Within r2SCAN, with a core hole, Mo2MgO4 (No. 227) is found to have a mean O 1s BE (with core hole) of 530.92 eV and a site-to-site spread in O 1s binding energy (max − min) of 0.00 eV.

Within r2SCAN meta-GGA, CdHgSeS (No. 24) is found to have a calculated band-gap energy of 0.39 eV.

Within Meep, on r2SCAN+U with the gap of HSE06, Y3CuO6 (P-1) is found to have an extinction ratio of the wire-grid polariser at a wavelength of 193 nm of 3.8 dB and a WGP transmission T (λ = 193 nm) of 71 %.

Within r2SCANh, chalcopyrite CaGeN2 is found to have a calculated minimum direct band gap of 4.09 eV, a calculated band gap including spin-orbit coupling of 4.09 eV, a density ρ of 4.47 g cm⁻³ and a ΔE vs. competing phases of 9 meV atom⁻¹.

rhombohedral USrO4 was studied in Boltzmann equation in r2SCAN, where its wave-like tunneling fraction of the lattice thermal conductivity at 300 K from the Boltzmann transport equation with r2SCAN equals 3.09 %, its lattice thermal conductivity anisotropy κ_max/κ_min at 300 K (r2SCAN) equals 1.02, its κ_lat along the lowest-conductivity axis (T = 300 K, r²SCAN) equals 8.00 W/mK, its mean phonon Γ/ω (r2SCAN, 300 K) equals 1.9 % and its directionally averaged lattice thermal conductivity κL at 300 K from the r2SCAN phonon BTE equals 8.11 W/mK.

Fe22WB6 (No. 216) was studied in r2SCAN meta-GGA, where its maximum local magnetic moment equals 3.13 μ_B, its volume magnetization μ0M equals 2.00 T, its magnitude of the spin polarization at the Fermi level equals 31 % and its lowest energy among non-FM spin configurations, referenced to FM equals 49 meV per magnetic atom.

Within HSE06 hybrid DFT, NbDyRa2O6 (No. 225) (remark: 4f levels left out) is found to have a calculated minimum direct band gap of 4.49 eV.

Sn2Li2Se3 (No. 15) was studied in r2SCAN meta-GGA, where its calculated minimum direct band gap equals 1.22 eV.

CaGe2O5 (No. 2) was studied in r2SCAN meta-GGA, where its shear modulus G equals 65 GPa and its elastic modulus (E) equals 167 GPa.

NbCdO3Cl (No. 62) was studied in r2SCAN+rVV10, where its shear modulus G equals 26 GPa and its elastic modulus (E) equals 70 GPa.

Within r2SCAN meta-GGA, CoZrSi(201) (No. 62) is found to have a vacuum work function of 3.89 eV.

SrLiN (No. 131) was studied in HSE06 hybrid DFT, where its calculated minimum direct band gap equals 1.77 eV.

Ga3SiCN3 (No. 31) was studied in r2SCAN meta-GGA, where its atomic volume equals 11.1 Å3/atom.

Ni2USi2 (No. 139) was studied in r2SCAN meta-GGA, where its shear modulus G equals 76 GPa and its elastic modulus (E) equals 195 GPa.

Within r2SCAN meta-GGA, Sc4PtGa3 (Im-3m) is found to have a density ρ of 6.58 g cm⁻³, a ΔE vs. competing phases of 64 meV atom⁻¹, an E_coh per atom of 4.58 eV per atom and a N(EF) of 0.68 per eV per atom.

Mo2AlLiO8 (No. 2) was studied in HSEsol, where its E_f equals -2.30 eV per atom.

Zn4CaSe5(11-23) (No. 156) was studied in r2SCAN meta-GGA (remark: perhaps lowered by a distortion), where its E_surf equals 0.37 J/m^2.

Within r2SCAN, for the best-conducting or the mean polarisation, La3Cu2Ge4 (C2/m) (remark: above a zero of ε1 at 0.66 eV that is too damped to count) is found to have a lowest plasmon energy for the most conductive or the average polarisation of 13.40 eV.

Ta3SiC (No. 63) was studied in r2SCAN meta-GGA, where its shear modulus G equals 134 GPa and its elastic modulus (E) equals 343 GPa.

Within r2SCAN meta-GGA, the (10-12) surface of GdTa7O19 (P-6c2) is found to have an E_surf of 1.29 J/m^2.

Gd4NaS5 (No. 87) was studied in r2SCAN meta-GGA, where its total magnetic moment per atom equals 0.00 μB/atom.

Within r2SCAN+rVV10, TiHf2O6 (No. 136) is found to have an E_f of -3.65 eV per atom.

pyrochlore Nb2Ca2O7 was studied in HSE06 hybrid DFT, where its Nv*K* for holes (HSE06) equals 1.8, its minimum effective mass of holes over all directions at the HSE06 level equals 2.83 mₑ, its HSE06 hole effective mass along the heaviest direction equals 2.83 mₑ, its minimum vertical separation between the two highest valence bands near the VBM (HSE06) equals 0.00 eV, its assured hole complexity factor calculated with the HSE06 hybrid functional equals 1.8 and its assured hole density-of-states effective mass (HSE06) equals 4.20 mₑ.

Within an optimally tuned hybrid with spin-orbit coupling, Nb3GaNa6Si6O24 (No. 1) is found to have a calculated band-gap energy of 6.14 eV.

Within HSE06 hybrid DFT, InMg2N (No. 194) is found to have an E_f of -0.47 eV per atom.

Within Boltzmann equation in r2SCAN, AlZn2CuTe4 (No. 121) is found to have a wave-like tunneling fraction of the lattice thermal conductivity at 300 K from the Boltzmann transport equation with r2SCAN of 0.90 %, a ratio of κL in the most conductive direction to that in the least conductive at 300 K (Boltzmann transport, r²SCAN) of 1.01, a lattice thermal conductivity along the least conductive direction at 300 K (BTE, r2SCAN) of 11.22 W/mK, an average phonon linewidth-to-frequency ratio at 300 K from the Boltzmann transport equation with r2SCAN of 1.03 % and a directionally averaged lattice thermal conductivity κL at 300 K from the r2SCAN phonon BTE of 11.30 W/mK.

Within r2SCAN meta-GGA, Ca4GeN4 (P21/c) is found to have an atomic volume of 15.4 Å3/atom.

Within r2SCAN meta-GGA, Ni5Ba6O15 (No. 155) is found to have a density ρ of 6.22 g cm⁻³, a ΔE vs. competing phases of 11 meV atom⁻¹ and an E_coh per atom of 5.03 eV per atom.

NdTeF (No. 129) was studied in r2SCAN+rVV10, where its E_f equals -2.94 eV per atom.

ScAgSe2 (No. 156) was studied in r2SCAN meta-GGA, where its shear modulus G equals 17 GPa and its elastic modulus (E) equals 46 GPa.

Within r2SCAN meta-GGA, CaSrP2 (No. 189) is found to have an electronic dielectric permittivity εel (r2SCAN meta-GGA) of 6.85.

TaBa2TlO6 (No. 225) was studied in r2SCAN meta-GGA, where its total magnetic moment per atom equals 0.00 μB/atom.